First-principles data

| formula | case | method | remark | initial-state O 1s binding-energy shift (relative to its element's mean in the defect-free film) [eV] | initial-state O 1s binding-energy shift (relative to the same atom without the defect) [eV] |
|---|---|---|---|---|---|
| In-Ga-Zn oxide (amorphous, 1:1:4 metal atomic ratio) | O atom (bonded to 1 Ga and 2 Zn; 2.07 Å from the defect) at interstitial H (charge +1; as a hydroxyl; nearest metals Zn at 2.5 Å, Zn at 2.5 Å, In at 2.6 Å, Zn at 2.7 Å and In at 2.7 Å) | r²SCAN | not checked against measurements; a learned potential made the glass; includes a lasting rearrangement of the glass; without the cell's charged background, about 0.2 eV higher per unit of positive charge; with the core hole its sign may differ | -0.13 | -0.01 |
| In-Ga-Zn oxide (amorphous, 1:3:2 metal atomic ratio) | O atom (bonded to 1 In and 2 Ga; 2.35 Å from the defect) at interstitial H (charge +1; as a hydroxyl; nearest metals Ga at 2.3 Å, Zn at 2.7 Å, In at 2.7 Å, Ga at 2.9 Å and In at 2.9 Å) | r²SCAN | not checked against measurements; a learned potential made the glass; without the cell's charged background, about 0.2 eV higher per unit of positive charge; with the core hole its sign may differ | 0.58 | 0.10 |
| InGaZnO4 (amorphous, low density, 5.53 g/cm³) | O atom (bonded to 1 In, 1 Ga and 2 Zn; 2.51 Å from the defect) at an O vacancy holding two H (charge +2; as one H on metal and a hydroxyl; the missing O was bonded to 2 In, 1 Ga and 1 Zn; nearest metals Ga at 1.7 Å, Zn at 2.0 Å, In at 2.6 Å, In at 2.9 Å and Ga at 3.1 Å) | r²SCAN | not checked against measurements; a learned potential made the glass; without the cell's charged background, about 0.2 eV higher per unit of positive charge; with the core hole its sign may differ | 0.32 | 0.25 |
| In-Ga-Zn oxide (amorphous, 3:1:1 metal atomic ratio) | O atom (bonded to 4 In; 2.82 Å from the defect) at an O vacancy (charge 0; the missing O was bonded to 3 In; nearest metals In at 1.9 Å, In at 1.9 Å, In at 2.0 Å, Ga at 3.5 Å and In at 3.8 Å) | r²SCAN | not checked against measurements; a learned potential made the glass; with the core hole its sign may differ | 0.12 | 0.14 |
| indium gallium oxide (amorphous, 1 In per 1 Ga) | O atom (bonded to 1 In and 3 Ga; 3.56 Å from the defect) at interstitial H (charge +1; as a hydroxyl; nearest metals Ga at 2.4 Å, In at 2.7 Å, Ga at 3.0 Å, Ga at 3.0 Å and In at 3.1 Å) | r²SCAN | not checked against measurements; a learned potential made the glass; without the cell's charged background, about 0.2 eV higher per unit of positive charge; with the core hole its sign may differ | 0.15 | -0.13 |
| In-Ga-Zn oxide (amorphous, 5:1:6 metal atomic ratio) | O atom (bonded to 4 In and 1 Ga; to 3 In and 1 Ga without the defect; 3.37 Å from the defect) at interstitial H (charge -1; as H on metal; nearest metals Zn at 1.6 Å, In at 2.0 Å, Zn at 3.0 Å, Ga at 3.1 Å and Zn at 3.2 Å) | r²SCAN | not checked against measurements; a learned potential made the glass; usually not the lowest form at this charge; without the cell's charged background, about 0.2 eV higher per unit of positive charge; with the core hole its sign may differ | -0.40 | -0.48 |
| amorphous In-Ga-Zn oxide (In:Ga:Zn = 5:1:3) | O atom (bonded to 3 In and 1 Zn; 3.22 Å from the defect) at interstitial H (charge +1; as a hydroxyl; nearest metals Zn at 2.3 Å, In at 2.6 Å, In at 2.7 Å, In at 2.8 Å and In at 2.9 Å) | r²SCAN | not checked against measurements; a learned potential made the glass; without the cell's charged background, about 0.2 eV higher per unit of positive charge; with the core hole its sign may differ | 0.10 | 0.08 |
| indium zinc oxide (amorphous, 1 In per 3 Zn) | O atom (neighbours Zn at 1.93 Å (which has 4 O), Zn at 2.00 Å (4 O), Zn at 2.07 Å (3 O), In at 2.10 Å (5 O); 2.45 Å from the defect) at an O vacancy holding one H (charge +1; as H on metal; the missing O was bonded to 3 In and 1 Zn; nearest metals Zn at 2.0 Å, In at 2.1 Å, In at 2.2 Å, In at 2.7 Å and Zn at 2.8 Å) | r²SCAN | not checked against measurements; a learned potential made the glass; without the cell's charged background, about 0.2 eV higher per unit of positive charge; with the core hole its sign may differ | 0.48 | 0.32 |
| amorphous Ga2O3 (a-Ga2O3) | O atom (bonded to 3 Ga; 2.74 Å from the defect) at interstitial H (charge +1; as a hydroxyl; nearest metals Ga at 2.4 Å, Ga at 2.6 Å, Ga at 2.6 Å, Ga at 3.1 Å and Ga at 3.4 Å) | r²SCAN | not checked against measurements; a learned potential made the glass; includes a lasting rearrangement of the glass; without the cell's charged background, about 0.2 eV higher per unit of positive charge; with the core hole its sign may differ | -0.02 | 0.13 |
| In-Ga-Zn oxide (amorphous, 4:2:3 metal atomic ratio) | O atom (bonded to 2 In and 2 Zn; 3.78 Å from the defect) at interstitial H (charge -1; as a hydroxyl; nearest metals Zn at 2.3 Å, Ga at 2.3 Å, Zn at 2.6 Å, Zn at 2.7 Å and In at 2.7 Å) | r²SCAN | not checked against measurements; a learned potential made the glass; metals trap two of the electrons, and in HSE06 such forms are almost never as stable as charge +1; without the cell's charged background, about 0.2 eV higher per unit of positive charge; with the core hole its sign may differ | -0.08 | -0.23 |
| In-Ga-Zn oxide (amorphous, 1:3:6 metal atomic ratio) | O atom (bonded to 2 Ga and 2 Zn; 3.00 Å from the defect) at an O vacancy holding one H (charge -1; as H on metal; the missing O was bonded to 2 Ga and 2 Zn; nearest metals Ga at 1.8 Å, Ga at 2.2 Å, Zn at 2.4 Å, Zn at 2.6 Å and Zn at 2.9 Å) | r²SCAN | not checked against measurements; a learned potential made the glass; metals trap two of the electrons, and in HSE06 such forms are almost never as stable as charge +1; without the cell's charged background, about 0.2 eV higher per unit of positive charge; with the core hole its sign may differ | 0.96 | -0.08 |
| amorphous In-Ga-Zn oxide (In:Ga:Zn = 2:1:2) | O atom (bonded to 1 In and 3 Zn; 1.67 Å from the defect) at interstitial H (charge +1; as a hydroxyl; nearest metals Zn at 2.5 Å, Zn at 2.5 Å, Zn at 2.5 Å, In at 2.6 Å and In at 2.7 Å) | r²SCAN | not checked against measurements; a learned potential made the glass; the structure isn't a minimum in HSE06; without the cell's charged background, about 0.2 eV higher per unit of positive charge; with the core hole its sign may differ | 0.42 | -0.01 |